First-principles data

formula & space group & case & method & volume [Å³ per atom] \\
\hline
W2IrPt & #65 & - & PET-MAD-S 1.6 (machine-learned potential) & 15.1 \\
RbLi2Sb & #166 & - & PET-MAD-S 1.6 (machine-learned potential) & 30.1 \\
ZnGa2SeSTe2 & #1 & -1% biaxial strain in the (100) plane & MACE-MPA-0+D3(BJ) (machine-learned potential) & 25.9 \\
Li2SnPbBr6 & #6 & - & HSE & 33.7 \\
Mg2MoO5 & Cmcm & - & HSE & 11.8 \\
Cs2CaMgAs2 & #115 & - & GGA-PBEsol & 32.7 \\
Ca3GeN3 & #148 & - & r2SCAN+SOC & 16.1 \\
Mg2ZnO3 & P21/m & - & SevenNet-l3i5 (machine-learned potential) & 9.8 \\
NaMg2AlS4 & #121 & -1.2% biaxial strain in the (100) plane & PET-OMat-S (machine-learned potential) & 23.0 \\
In2Al2P3As & Pmm2 & - & PET-OMat-S+D3(BJ) (machine-learned potential) & 23.4 \\
HfSn2S6 & #148 & - & HSE06+D3(BJ) & 21.9 \\
MgCd2ZnTe4 & #25 & - & GGA-PBEsol & 32.3 \\
Ni3GaSi2 & #191 & - & DFT-LDA & 12.5 \\
Mg2LaNbO6 & #87 & - & r²SCAN & 13.9 \\
Ti2W & #139 & -3% biaxial strain in the (001) plane & HSE & 16.3 \\
NbRu2 & #187 & - & r²SCAN & 14.9 \\